First-principles data

r²SCAN+rVV10 gives Sn$_{3}$P$_{2}$Se$_{6}$ [P-3] an interband ε2 (3 eV) of 15 and an interband ε2 (5 eV) of 9.2. r²SCAN+rVV10 predicts that CoTeSe$_{2}$ [P2$_{1}$/m] has a unscreened plasma energy of free electrons of 2.46 eV, a least unscreened plasma energy over polarisations of 1.49 eV, a lowest plasmon of 19.77 eV, a sunlight absorbed by an opaque piece of 52 %, a daylight through a 10 nm film of 25 % and a width of hyperbolic range of 0.00 eV. r2SCAN predicts that BaMn$_{2}$C$_{2}$ [I4/mmm] has an interband ε2 (3 eV) of 6.9 and an interband ε2 (5 eV) of 8.5. r²SCAN+U predicts that La$_{2}$CuPdO$_{6}$ [P2$_{1}$/c] has an energy above hull of 0.0 meV/atom and a density of 7.28 g/cm³. r2SCAN predicts that AgZr4S8 [R-3m] has a unscreened plasma energy of free electrons of 2.10 eV, a least unscreened plasma energy over polarisations of 0.80 eV, a lowest plasmon of 0.89 eV, a width of clear window above plasmon of 1.01 eV, a sunlight absorbed by an opaque piece of 72 % and a daylight through a 10 nm film of 50 %. HSE06 predicts that ordered Mg$_{0.5}$Hg$_{0.5}$Se [P3m1] has a theoretical least direct gap of 1.14 eV, a theoretical band gap with spin-orbit coupling of 1.03 eV and a theoretical least direct gap with spin-orbit coupling of 1.03 eV. r²SCAN+rVV10 gives (TeCl3)(AsF6) [P21/c] an electrons per atom (filled shells, Te 5p) of 2.1, a band centre from the valence band top (filled shells, Te 5p) of -3.41 eV, an electrons per atom (filled shells, Cl 3p) of 5.2, a band centre from the valence band top (filled shells, Cl 3p) of -1.11 eV, an electrons per atom (filled shells, F 2p) of 5.5 and a band centre from the valence band top (filled shells, F 2p) of -2.90 eV. r2SCAN gives CrAu$_{8}$Al$_{2}$ [C2/m] a field gradient Vzz (Cr) of -1.17 ×10²¹ V/m², a field gradient's asymmetry (Cr) of 0.00, a quadrupole coupling size (Cr) of 4.23 MHz, a highest NQR line (Cr) of 2.12 MHz, a field gradient Vzz (Al) of 1.28 ×10²¹ V/m² and a field gradient's asymmetry (Al) of 0.29.